Formula; Symmetry; Theory; Volume per atom [Å3/atom]
ordered Ge₀.₂Si₀.₈C; I4̄, no. 82; DFT-r2SCAN; 10.6